| compound | space group | system | functional | remark | result |
|---|---|---|---|---|---|
| W2C | P-31m | Sn migration by the vacancy mechanism, on W's site, paired with a vacancy of W | optB86b-vdW on r²SCAN geometries | not checked against measurements; the host rearranges differently round the pair and the lone vacancy | binding energy of the solute–vacancy pair (positive values mean binding) 1.46 eV |
| Pca2₁ Hf0.5Zr0.5O2 with Al on 6.25% and Ta on 6.25% of the cation sites | - | clamped to the polar phase's (001) plane at -2% biaxial strain, in its own lowest orientation, one quasi-random Hf14Zr14Al2Ta2O64 cell | GGA-PBEsol | not checked against measurements | energy relative to the polar o-phase (Pca2_1) film -14.6 meV per formula unit |